Computed values

Calculations on SnSbSe (#12) with rev-vdW-DF2 yield an average volume per atom of 31.7 Å³ per atom.